Computed values

Crystal & Symmetry & Method & Result \\
\hline
CsCaUCl6 & P-31c & r2SCAN+U & modulus of the U atomic spin moment with SO coupling 2.61 μB; total spin mag. moment incl. SO coupling 2.90 μB per formula unit \\
TlNiInBr$_{6}$ & No. 149 & r2SCAN+U+rVV10 shifted to the HSE06 gap & n$_{∞}$ 2.01; optical dielectric constant 4.05; refractive index n (λ = 589 nm) 2.09; zero-frequency electronic birefringence Δn(0) 0.004; birefringence at 589 nm 0.007; V-number 16 \\
AgAlSnTe$_{4}$ & No. 82 & r2SCAN+rVV10 & dE_g/dP -113 meV/GPa; calculated derivative of the band gap with respect to ln V 3.41 eV; calculated rate of change of the minimum vertical gap with the natural logarithm of volume -0.89 eV; bulk modulus 30.3 GPa \\
ScRh$_{6}$Al$_{5}$ & No. 65 & DFT-r2SCAN & mean Sc Bader volume 8.9 Å³; mean Rh Bader volume 21.3 Å³; mean Al Bader volume 5.5 Å³ \\